First-principles data

[DFT-PBE] CO2 (space group P42/mnm): calculated Eg = 0.7 eV
[GW (G0W0@PBE)] SrHF (space group F-43m): calculated Eg = 7.4 eV